compound; case; method; remark; Rh-Cl bond length in the transition state (breaking bond) [angstrom]; d_TS(Cl-H), forming bond [angstrom]; ν‡ (magnitude of the imaginary frequency, fixed slab) [cm⁻¹]; net QTAIM charge on the adsorbate in the transition state [e]; ΔZPE‡ (forward) [eV]
surface reaction RhCl3(ads) + H(ads) → RhCl2(ads) + HCl(ads) on Rh(111) bearing 11.9 preadsorbed H per nm²; lateral cell area: 1.01 nm²; rev-vdW-DF2; "the barrier may be too high, as the path starts above the reactants' lowest state; the barrier may be too low, as DFT didn't follow the whole path; DFT didn't follow the whole path"; 2.43; 1.56; 622; -0.38; -0.08